Computed values

diamond(110) covered with H, neutral S atom on C's site, cell cross-section 1.07 nm² parallel to the surface by HSE06-D3(BJ)//r2SCAN+rVV10 (remark: r2SCAN+rVV10 missed its lab check; a carrier lies partly on the slab's underside; includes a rearrangement of the surface; its electronic state is in doubt; the reference's carrier lies at the surface, so it depends on that one's depth) → segregation energy from the fifth atomic layer to the top atomic layer, with that site's H gone to the gas as ½ H2 (negative if favourable) -6.26 eV